Computed values

crystal; symmetry; case; theory; remark; electron work function [eV]
(101) Ca2ScPd3 surface; P4/mmm, No. 123; 9.6 Å film; DFT-PBEsol; -; 3.3
(100) In3Ga2Te5 surface; I4/mmm, No. 139; 8.6 Å film; DFT-PBEsol; -; 4.5
(110) Sr2Rh surface; Fm-3m, No. 225; 10.2 Å film; DFT-r2SCAN; -; 2.8
(100) Mn3Co surface; I4/mmm, No. 139; 8.7 Å film; DFT-PBEsol; doubtful; 4.6